Calculations on W2MoS6 (P3m1) with HSE06+SOC yield a Seebeck coefficient Sa of the undoped material at 600 K of -264 μV/K, a thermopower S (undoped, c direction, 600 K) of 876 μV/K and a thermopower S (undoped, c direction, 900 K) of 243 μV/K.
With r2SCAN+rVV10, we obtain for KNaAuP (P21/m) a gold electric field gradient (Vzz) of -54.8 ×10²¹ V/m², an asymmetry parameter η of the Au EFG tensor of 0.39, an absolute value of the nuclear quadrupole coupling constant of gold of 724 MHz and a highest pure quadrupole resonance frequency of gold of 371 MHz.
With DFT-HSE06, we obtain for a calcium–fluorine defect pair (Ca_La–F_O) in rhombohedral perovskite lanthanum aluminate a binding energy (Fermi level at the valence band maximum, > 0 is attractive) of 0.03 eV, a binding energy (Fermi level in the middle of the gap, > 0 is attractive) of 0.28 eV and a binding energy (Fermi level at the conduction band minimum, > 0 is attractive) of 0.28 eV.
With DFT-r2SCAN, we obtain for LaAu4Zn2 (I4/mmm) a gold electric field gradient (Vzz) of 14.7 ×10²¹ V/m² and an asymmetry parameter η of the Au EFG tensor of 0.41.
Calculations on V3Rh4Pt (Pmma) with DFT-r2SCAN yield a platinum electric field gradient (Vzz) of -9.39 ×10²¹ V/m² and an asymmetry parameter η of the Pt EFG tensor of 0.13.
Calculations on La2Ag3Au2 (C2/m) with DFT-r2SCAN yield a gold electric field gradient (Vzz) of 21.7 ×10²¹ V/m² and an asymmetry parameter η of the Au EFG tensor of 0.23.
Calculations on SrRhPtGa2 (I-4m2) with DFT-r2SCAN yield a rhodium electric field gradient (Vzz) of 1.03 ×10²¹ V/m².
With DFT-r2SCAN, we obtain for the 193Ir Mössbauer spectrum of Y2IrPtSi4 (Amm2) a quadrupolar splitting for Ir of 0.48 mm/s, an iridium electric field gradient (Vzz) of 3.05 ×10²¹ V/m² and an asymmetry parameter η of the Ir EFG tensor of 0.28.
Calculations on Bi5Nb3O15 (Pnc2) with r2SCAN+SOC (remark: The holes are so heavy that they may hop rather than move in bands, which the calculation assumes) yield an a-axis electrical conductivity per relaxation time σ/τ of the undoped material at 900 K of 1.1e-07 ×10¹⁸ per Ω m s and an undoped conductivity σ along lattice vector c divided by scattering time τ at 900 K of 0.00018 ×10¹⁸ per Ω m s.
Calculations on skutterudite iridium triphosphide (at a temperature of 300 K) with DFT-r2SCAN yield a frequency at which the normalised accumulated lattice thermal conductivity for 100 nm crystallites reaches 50% of 105 cm^-1 and a frequency at which the normalised accumulated lattice thermal conductivity for 100 nm crystallites reaches 90% of 258 cm^-1.
With DFT-r2SCAN, we obtain for hexavanadium tridecaoxide (C2/m) an energy span of the magnon dispersion of 942 meV, a magnon stiffness constant D of 209 meV Å² and an Aex of 1.5 pJ/m.
With r2SCAN+SOC, we obtain for Cr4SnTe8 (R-3m) a magneto-crystalline anisotropy energy density K_MCA of -0.63 MJ/m³ and a magnetic anisotropy energy (MAE) of -0.37 meV per magnetic atom.